DFT results

A Zr atom (bonded to 3 N and 5 C, and to O of the surface) of intact adsorbed ZrCp(NMe2)3 on bare a-InGaZnO4 surface (coverage = 0.86/nm2) was studied in r2SCAN on r2SCAN+rVV10 geometries (remark: one small patch, and a learned potential made the glass; at best metastable, as a reacted form is lower), where its ground-state Bader charge of Zr equals 2.35 e, its q_Bader(Zr) with the core hole (hole charge included) equals 2.21 e and its increase in the adsorbate's Bader electron population with the core hole (an overestimate of the charge transfer) equals 0.26.